SevenNet-0 (machine-learned potential) predicts that ZrTa2NiSi4 in Pm has a Debye temperature from elastic constants of 316.9 K.
PET-MAD-S 1.6 (machine-learned potential) predicts that Cd$_3$Hg$_3$S$_4$Se$_2$ in P1, no. 1 (1 + 1 superlattice) has a Debye temperature from elastic constants of 164.1 K.
SevenNet-0 (machine-learned potential) predicts that LiCoIrSi in F$\bar{4}$3m, no. 216 (1 + 1 superlattice) has a Debye temperature from elastic constants of 350.6 K.
PET-MAD-S 1.6 (machine-learned potential) gives HfTiV$_6$ in P4mm, no. 99 (1 + 1 superlattice) a Debye temperature from elastic constants of 241.7 K.
SevenNet-0+D3(BJ) (machine-learned potential) gives La$_2$AgAuO$_4$ in P$\bar{1}$, no. 2 (1 + 1 superlattice) a Debye temperature from elastic constants of 254.5 K.
MACE-MPA-0 (machine-learned potential) gives Ti$_4$PdCu in Cmmm, no. 65 a Debye temperature from elastic constants of 385.9 K.
PET-MAD-S 1.6 (machine-learned potential) gives Mo6AlPt in Pm-3 (1 + 1 superlattice) a Debye temperature from elastic constants of 464.3 K.
PET-MAD-S 1.6 (machine-learned potential) predicts that AlGaN$_2$ in P3m1, no. 156 (3 + 3 superlattice) has a Debye temperature from elastic constants of 740.3 K.
MACE-MPA-0 (machine-learned potential) gives Ag$_4$InGa in Amm2, no. 38 (1 + 1 superlattice) a Debye temperature from elastic constants of 164.2 K.
MACE-MPA-0 (machine-learned potential) gives MnFeCo$_2$Ge$_2$ in Pmc2$_1$, no. 26 (1 + 1 superlattice) a Debye temperature from elastic constants of 338.7 K.
PET-OMat-S (machine-learned potential) predicts that Sr2Fe2Bi2N in C2/m (remark: not the ground state) has a Debye temperature from elastic constants of 188.5 K.
GGA-PBEsol predicts that Mg2Cd2CoCu3 in P4mm (1 + 1 superlattice) has a Debye temperature from elastic constants of 295.6 K.
MACE-MPA-0 (machine-learned potential) gives LaSc$_3$As$_2$P$_2$ in Cmmm, no. 65 (1 + 1 superlattice) a Debye temperature from elastic constants of 396.6 K.
GGA-PBEsol gives Co$_2$PtAl$_3$ in P4/mmm, no. 123 a Debye temperature from elastic constants of 491.2 K.
PET-OMat-S (machine-learned potential) predicts that LaCoInGaBi in Pmmm, no. 47 (1 + 1 superlattice) has a Debye temperature from elastic constants of 208.2 K.
MACE-MPA-0 (machine-learned potential) gives Pt$_3$PdCoNiSi$_3$Ge$_3$ in Pm, no. 6 (1 + 1 superlattice) a Debye temperature from elastic constants of 297.5 K.